* Hg2SnGeAs4 (space group I-4): DFT-r2SCAN frequency of the lowest Γ-point optical mode (negative values denote imaginary frequencies) 22.34 cm^-1
* Mn2RuC6P6 (space group P-31m): DFT-r2SCAN (remark: not the ground state) frequency of the lowest Γ-point optical mode (negative values denote imaginary frequencies) 45.34 cm^-1
* Ni2WCu (space group P4/mmm): DFT-PBEsol ΔE_f -0.01 eV per atom
* α-SnS (space group Pnma), -1.2% biaxial strain in the (010) plane: LAK calculated minimum direct energy gap 1.619 eV; vs experimental value: unstrained SnS (orthorhombic, Pnma): smallest direct gap 1.3 eV (approximate)
* chalcopyrite CdSiAs2, (100) plane strained biaxially by +2%, remaining dimensions unchanged: DFT-HSE06 frequency of the lowest Γ-point optical mode (negative values denote imaginary frequencies) 55.18 cm^-1
* Rb2AgZrOF5 (space group I4mm): DFT-PBEsol calculated minimum direct energy gap 3.245 eV
* Ag2NiSn (space group P4/mmm), lattice parameters set to Cu2NiSn values: DFT-r2SCAN ρ × λ (directional average) 7.886 10⁻¹⁶ Ω m², basal-plane ρλ 7.542 10⁻¹⁶ Ω m², ρλ along the c-axis 8.678 10⁻¹⁶ Ω m²
* NaCu2VSe4 (space group P-42m): DFT-HSE06 (remark: without LO-TO splitting) highest phonon wavenumber at q = 0 (without LO–TO splitting) 367 cm^-1